DFT results

Compound; Symmetry; Case; Theory; Remark; Result
Hg (quicksilver); -; (001) slab, ≈8 Å thick, Hg → Zn substitution at the outermost Hg sites; DFT (PBE); -; work function Φ 4.1 eV
Zn2HgCd2S5; R3m; (11-20)-oriented surface, film thickness 8.0 Å; DFT-LDA; -; electron affinity χ 4.5 eV
AgCeSb2; P4/nmm; (1 0 0)-oriented surface, film thickness 6.5 Å; DFT (PBEsol); -; "average nearest-neighbor distance 2.934 Å; film thickness (nucleus to nucleus) 4.583 Å; shortest interatomic distance 2.738 Å"
GaNO4; I-4; (1 0 0)-oriented surface, film thickness 6.8 Å; DFT-LDA; doubtful: it includes the strain energy of another functional's geometry; γ_surf -0.1 J/m2
ordered TaAs0.5P0.5; Imm2; (0 1 0)-oriented surface, film thickness 5.1 Å; DFT (PBE); -; work function Φ 4.5 eV
Cs4SnPb3Cl12; Im-3m; -; PBE+D3(BJ); -; electron effective mass 0.23 m_e
TiPtSi2; Pmc21; (010) surface, 14.0 Å film; r2SCAN meta-GGA; -; work function Φ 4.8 eV
Sr2NF; R-3m; -; DFT (PBE); -; average volume per atom 19 A^3/atom